| compound | space group | method | volume [Å^3/atom] |
|---|---|---|---|
| Cr2Al | I4/mcm | PBEsol | 12.9 |